Calculated properties

Within r2SCAN meta-GGA, MoBe8Ge4Si3P16 [I-4] is found to have an average volume per atom of 17.3 A^3/atom.
Within r2SCAN meta-GGA, MnPd4 intermetallic [I4/m, tetragonal] is found to have a net magnetic moment μ of 0.00 Bohr magnetons per atom.
The (01-1) face of cesium mercury gallium selenide CsHg4Ga5Se12 [P1, triclinic] was studied in r2SCAN+rVV10, where its surface energy per unit area equals 0.47 J/m2.
TlCrO3 [Pnma] was studied in r2SCAN+U, where its E_f equals -1.61 eV atom⁻¹.
Within r2SCAN meta-GGA, the molybdenum chromium carbide MoCrC [P2_1/c, monoclinic] (no spin) is found to have an E_f of 0.00 eV atom⁻¹.
A neutral O vacancy in Li2Mn3Si3O10 [C2/c] was studied in r2SCANh, where its ΔM_tot per vacancy equals 0.00 Bohr magnetons.
Within r2SCAN meta-GGA, the hafnium ruthenium oxide Hf7RuO16 [P1, triclinic] is found to have a shear modulus of elasticity of 100 GPa and an elastic modulus (E) of 249 GPa.
the gold hafnium zirconium oxide AuHf8Zr7O32 [P1, triclinic] was studied in r2SCAN meta-GGA (remark: the magnetic order is undecided), where its maximum local magnetic moment equals 0.39 Bohr magnetons, its net magnetization equals 0.02 T and its energy advantage of parallel spin alignment over the best alternative arrangement equals 0.0 meV per magnetic atom.
Within r2SCAN meta-GGA, Fe4Al3 intermetallic [I4/mmm, tetragonal] is found to have a maximum local magnetic moment of 2.63 Bohr magnetons, a net magnetization of 0.00 T, a magnitude of the spin polarization at the Fermi level of 0.00 % and an energy advantage of parallel spin alignment over the best alternative arrangement of -12 meV per magnetic atom.
Al2GeSe [I-42d, tetragonal] was studied in r2SCAN meta-GGA (remark: no self-trapped carrier was found), where its self-trapping energy of the hole polaron equals 0.00 eV.
Within r2SCANh, the yttrium indium aluminum nitride YIn24Al7N32 [P1, triclinic] is found to have a calculated energy gap including spin-orbit interaction of 1.44 eV, a crystal density of 6.33 g/cm^3 and an energy above the convex hull of competing phases of 65 meV per atom.
Within r2SCAN+rVV10, Ti2BN [Cmcm, orthorhombic] is found to have an incompressibility of 245 GPa.
CaAl3 intermetallic [P6_3/mmc, hexagonal] was studied in r2SCAN meta-GGA, where its E_f equals -0.26 eV atom⁻¹.
Within RPBE, the (10-10) face of rhodium bismuth antimonide Rh2BiSb [P-6m2, hexagonal] is found to have a RPBE-calculated oxygen adsorption energy ΔE_O* of 1.75 eV.
The (01-12) face of Li2Mg2Cu intermetallic [R-3m, rhombohedral] was studied in r2SCAN meta-GGA, where its workfunction equals 2.98 eV.
A neutral O vacancy in Cd2B2O5 [P-1] (O-rich) was studied in r2SCAN meta-GGA, where its formation energy E_f equals 5.10 eV.
RuSe2 [Pa-3] was studied in r2SCAN+rVV10, where its net magnetic moment μ equals 0.00 Bohr magnetons per atom.
Within r2SCAN meta-GGA, the (110) surface of HfTiRe [P4/nmm] (slab: large) is found to have a r²SCAN adsorption energy of F of -2.644 eV.
Within PBE0, FeIn8(PF6)7F6 [P1] is found to have an average volume per atom of 18.0 A^3/atom.
Within r2SCAN+rVV10, the (100) face of scandium gallium oxide Sc6Ga2O [Fm-3m, cubic] is found to have a surface energy per unit area of 1.40 J/m2.
BeAlSiO5H [P2_1/c, monoclinic] was studied in HSE06 hybrid DFT, where its calculated band-gap energy equals 7.52 eV.
Within r2SCAN meta-GGA, the magnesium chromium niobium nitride Mg16Cr7NbN24 [Pm, monoclinic] is found to have an average volume per atom of 11.9 A^3/atom.
the barium zirconium oxide Ba6ZrO8 [Fm-3m, cubic] was studied in r2SCAN meta-GGA, where its O vacancy formation energy E_vac at the surface equals 5.31 eV.
Ga2Cu2Te3S [C2, monoclinic] was studied in a search for surface states (r2SCAN+rVV10) (remark: may differ on a face or cut of like energy), where its semilocal-DFT surface bandgap equals 0.81 eV.
Ag4In4PoO4(SeO4)7 [Cm] was studied in r2SCANh, where its calculated band-gap energy equals 1.42 eV.
Within r2SCAN+rVV10, the (001) surface of Bi2MgO4 [C2/m] is found to have a semi-local DFT electron affinity (EA) of 3.06 eV and a semilocal ionization energy of 5.54 eV.
Within r2SCAN meta-GGA, HgMgSeS [R3m, rhombohedral] is found to have an ε_∞ (r2SCAN) of 6.60.
the mercury zinc tantalum selenide Hg24Zn7TaSe32 [I-42m, tetragonal] was studied in r2SCAN+rVV10, where its crystal density equals 7.54 g/cm^3, its energy above the convex hull of competing phases equals 63 meV per atom, its cohesion energy equals 2.29 eV atom⁻¹ and its total density of states (TDOS) at E_F equals 0.04 per eV per atom.
the cesium magnesium telluride Cs2MgTe2 [Ibam, orthorhombic] was studied in r2SCAN meta-GGA, where its ε_∞ (r2SCAN) equals 3.95.
Li3Ag7Sn2 intermetallic [Fmmm, orthorhombic] was studied in r2SCAN meta-GGA, where its shear modulus of elasticity equals 25 GPa and its elastic modulus (E) equals 68 GPa.
Within r2SCAN+rVV10, KCsGeS2 [C2/m, monoclinic] is found to have a crystal density of 3.06 g/cm^3, an energy above the convex hull of competing phases of 141 meV per atom and a cohesion energy of 3.41 eV atom⁻¹.
FeSiB [C2/m] (double counting: fixed, kelvin: 600) was studied in r2SCAN+DMFT at 600 K with a fixed double counting, paramagnetic, where its band gap of the paramagnetic state from DMFT equals 0.0 eV.